First-principles data

## Fe2CoNi5(110) [I4/mmm, no. 139]
r2SCAN results
γ_surf: 2.65 J/m²

## Sn3TeSe2(301) [Pnma, no. 62]
r2SCAN+rVV10 results
remark: perhaps lowered by a distortion
γ_surf: 0.33 J/m²

## cubic yttrium oxyfluoride(111) [F-43m, no. 216]
r2SCAN results
remark: may be polar
γ_surf: 1.22 J/m²

## Fe2SiS4 [P-42m], (210) surface
r2SCAN results
remark: perhaps lowered by a distortion
γ_surf: 0.62 J/m²

## cubic perovskite barium bismuthate(110)
r2SCAN+rVV10 results
γ_surf: 0.68 J/m²

## Al3B [R-3m], (0001) surface
r2SCAN results
γ_surf: 0.98 J/m²

## KLi11B2P2(PO4)4 [Imm2], (010) surface
r2SCAN+rVV10 results
γ_surf: 0.09 J/m²

## Li2Ti4O9(110) [P2_1/m, no. 11]
r2SCAN results
γ_surf: 0.80 J/m²

## LiCu2AlS4(101) [I-4, no. 82]
r2SCAN results
remark: perhaps lowered by a distortion
γ_surf: 0.47 J/m²

## SbNOF6(01-1) [P1, no. 1]
r2SCAN+rVV10 results
γ_surf: 0.19 J/m²

## CrSi2-type WAl2(11-21) [P6_222, no. 180]
r2SCAN results
remark: perhaps lowered by a distortion
γ_surf: 1.65 J/m²

## Cu2MnSnO4 [P2/m], (010) surface
r2SCAN results
remark: may be polar
γ_surf: 0.65 J/m²

## antifluorite potassium oxide(111)
r2SCAN results
γ_surf: 0.24 J/m²

## Sc3MgN [Pm-3m], (210) surface
r2SCAN results
γ_surf: 1.63 J/m²

## HgZn3Te4(100) [Pmn2_1, no. 31]
r2SCAN+rVV10 results
γ_surf: 0.34 J/m²

## BeAl2GeN4(111) [I-42m, no. 121]
r2SCAN results
remark: may be polar
γ_surf: 2.96 J/m²

## BaOs2As2 [I4/mmm], (001) surface
r2SCAN results
γ_surf: 0.62 J/m²

## Cs4SnO4(101) [P-42_1c, no. 114]
r2SCAN results
γ_surf: 0.21 J/m²

## B2 IrAl [Pm-3m], (210) surface
r2SCAN results
γ_surf: 2.38 J/m²

## orthorhombic bismuth metasilicate(310) [Cmc2_1, no. 36]
r2SCAN results
γ_surf: 0.68 J/m²

## Dy5Ga2Sn9 [Immm], (118) surface
r2SCAN results
γ_surf: 0.85 J/m²

## Ta2NbRu3(011) [Pmma, no. 51]
r2SCAN results
γ_surf: 2.55 J/m²

## InGaSiSe2 [P3m1], (11-20) surface
r2SCAN+rVV10 results
γ_surf: 0.92 J/m²

## Mg5WC4(021) [Pmmn, no. 59]
r2SCAN results
γ_surf: 1.61 J/m²